First-principles data

Task: estimate the DFT-HSE06 result for a Ga vacancy near the interface of Al2O3 on GaN(0001) (interface 1: Ga-polar GaN(0001) against Al2O3, site 6.1 Å into GaN with 4 N neighbours) (remark: one site in one model; the defect moves or rebonds away from this site; this method missed its lab check; includes rebonding).
Answer: Franck–Condon (vertical) charge transition level, +4 → +3, above the GaN valence band edge 1.26 eV, E(q = +3, geometry of q = +4) − E(q = +3, relaxed geometry) 1.17 eV, Franck–Condon (vertical) charge transition level, +3 → +4, above the GaN valence band edge -0.65 eV, E(q = +4, geometry of q = +3) − E(q = +4, relaxed geometry) 0.74 eV and ΔQ (+4/+3) 6.3 amu^½ Å

Q: What does DFT-HSE06 give for H_i near the interface of Al0.25Ga0.75N grown pseudomorphically on GaN(0001) (0.1 Å into the Al0.25Ga0.75N from interface 2, the N face, (000-1), of GaN against Al0.25Ga0.75N, bonded to 1 Ga + 1 N at charge +1, bonded to 1 Al + 2 Ga at charge -1) (remark: one site in one model; one charge is only metastable; its depth differs with its charge; this method missed its lab check; includes rebonding)?
A: The Franck–Condon (vertical) charge transition level, 0 → +1, above the GaN valence band edge is -0.01 eV, the E(q = +1, geometry of q = 0) − E(q = +1, relaxed geometry) is 3.62 eV and the ΔQ (+1/0) is 7.3 amu^½ Å.